Computed values

LiSbO3 (lithium metaantimonate) in Pnna, (0 1 1) facet, against: InP
functional: band alignment (HSE06, as a correction to r²SCAN+rVV10)
remark: from the mean of two faces 1.9 eV apart; about 0.9 eV less on a face of like energy
barrier for electrons from InP by HSE06 at the most stable face: 0.54 eV
limiting barrier from InP by HSE06: 0.54 eV